{"formula": "BiNbTiV", "sg": "I4/mmm, tetragonal", "case": "-1% equibiaxial strain in (100)", "xc": "PBEsol", "D(E) averaged from about 0.2 eV below to about 0.2 eV above E_F [states/eV per atom]": 0.760, "energy relative to the unstrained structure [meV/atom]": 2.851, "average of the two in-plane principal stresses (tension taken as positive) [GPa]": -2.577}